First-principles data

When Pca2₁ ZrO2 with 3.12% Zn on cation sites, compensated by vacancies on 1.56% of O sites ((001) film at +2% biaxial strain, one quasi-random Zr31ZnO63 cell, single domain, axis 1 the long one and 3 along the polarization as counted from fluorite) is calculated with DFT-r2SCAN (remark: not checked against measurements), the d33,f along the film normal is -5.74 pm/V. We ran DFT-r2SCAN on wurtzite-type GaN with zinc substituted on 8.33% and hafnium on 8.33% of the cation sites ((0001) film at +2% biaxial strain, one quasi-random Ga40Zn4Hf4N48 cell, single domain) (remark: the same calculation in r2SCAN+rVV10 missed its lab check) and found that its d33,f along the film normal is 4.87 pm/V. When wurtzite GaN with Ca on 16.7% of the cation sites and Zr on 16.7% of the cation sites ((0001) film at 0% biaxial strain, one quasi-random Ga32Ca8Zr8N48 cell, single domain) is calculated with r²SCAN+rVV10 (remark: this method missed its lab check), the d33,f along the film normal is 6.95 pm/V. We ran DFT-r2SCAN on polar orthorhombic (Pca21) HfO2 with Al on 6.25% of the cation sites and Mo on 3.12% of the cation sites (stress-free, one quasi-random Hf29Al2MoO64 cell, single domain, axis 1 the long one and 3 along the polarization as counted from fluorite) (remark: not checked against measurements) and found that its d33,f with in-plane substrate clamping, along c is -7.49 pm/V. When polar orthorhombic (Pca21) ZrO2 with Ca on 6.25% of the cation sites and compensating vacancies on 3.12% of the O sites ((001) film at 0% biaxial strain, one quasi-random Zr30Ca2O62 cell, single domain, axis 1 the long one and 3 along the polarization as counted from fluorite) is calculated with r²SCAN+rVV10 (remark: not checked against measurements; the polar phase is strongly distorted), the d33,f along the film normal is 0.54 pm/V. We ran DFT (LDA) on polar orthorhombic (Pca21) ZrO2 with Sc on 12.5% of the cation sites and Mo on 6.25% of the cation sites (stress-free, one quasi-random Zr26Sc4Mo2O64 cell, single domain, axis 1 the long one and 3 along the polarization as counted from fluorite) (remark: not checked against measurements) and found that its d33,f with in-plane substrate clamping, along c is -5.61 pm/V. We ran r²SCAN+rVV10 on polar orthorhombic Hf0.5Zr0.5O2 (space group Pca2_1) with 6.25% of the cations replaced by Al and 3.12% of the anions replaced by Cl (stress-free, one quasi-random Hf15Zr15Al2O62Cl2 cell, single domain, axis 1 the long one and 3 along the polarization as counted from fluorite) (remark: not checked against measurements) and found that its d33,f with in-plane substrate clamping, along c is -5.16 pm/V. We ran DFT-r2SCAN on Pca2₁ ZrO2 with 12.5% Sc on cation sites, compensated by vacancies on 3.12% of O sites ((001) film at 0% biaxial strain, one quasi-random Zr28Sc4O62 cell, single domain, axis 1 the long one and 3 along the polarization as counted from fluorite) (remark: not checked against measurements; functionals disagree widely) and found that its d33,f along the film normal is -1.30 pm/V. We ran DFT (LDA) on polar orthorhombic (Pca21) Hf0.5Zr0.5O2 with Sr on 6.25% of the cation sites and compensating vacancies on 3.12% of the O sites ((001) film at +2% biaxial strain, one quasi-random Hf15Zr15Sr2O62 cell, single domain, axis 1 the long one and 3 along the polarization as counted from fluorite) (remark: not checked against measurements) and found that its d33,f along the film normal is -6.26 pm/V. When wurtzite-type ZnO with sodium substituted on 16.7% and yttrium on 16.7% of the cation sites (stress-free, one quasi-random Zn32Na8Y8O48 cell, single domain) is calculated with r²SCAN+rVV10 (remark: this method missed its lab check; functionals disagree widely), the d33,f with in-plane substrate clamping, along c is 11.94 pm/V. We ran DFT (LDA) on polar orthorhombic (Pca21) ZrO2 with Si on 3.12% of the cation sites and Ce on 3.12% of the cation sites (stress-free, one quasi-random Zr30SiCeO64 cell, single domain, axis 1 the long one and 3 along the polarization as counted from fluorite) (remark: not checked against measurements) and found that its d33,f with in-plane substrate clamping, along c is -5.26 pm/V. We ran DFT-PBEsol on polar orthorhombic (Pca21) Hf0.5Zr0.5O2 with Zn on 3.12% of the cation sites and compensating vacancies on 1.56% of the O sites ((111) film at +2% biaxial strain, one quasi-random Zr16Hf15ZnO63 cell, single domain, axis 1 the long one and 3 along the polarization as counted from fluorite) (remark: not checked against measurements) and found that its d33,f along the film normal is 0.33 pm/V. We ran DFT-PBEsol on wurtzite ZnO with Ca on 25% of the cation sites ((0001) film at +3% biaxial strain, one quasi-random Zn36Ca12O48 cell, single domain) (remark: the same calculation in r2SCAN+rVV10 missed its lab check) and found that its d33,f along the film normal is 17.70 pm/V. When polar orthorhombic (Pca21) Hf0.75Zr0.25O2 with Ge on 6.25% of the cation sites (stress-free, one quasi-random Hf23Zr7Ge2O64 cell, single domain, axis 1 the long one and 3 along the polarization as counted from fluorite) is calculated with DFT-PBEsol (remark: not checked against measurements), the d33,f with in-plane substrate clamping, along c is -4.37 pm/V.